First-principles data

Within HSE06, the (110) face of AlCuSSe [Cc, monoclinic] (Cu termination above Se, from the bulk band edges) is found to have an electron affinity (EA) of 3.20 eV.